At the DFT-HSE06 level, C₂₄H₂₆N₂O₁₄Zn₂ (P1̄) shows a computed minimum direct band gap of 2.46 eV and a computed E_g (with SOC) of 2.42 eV.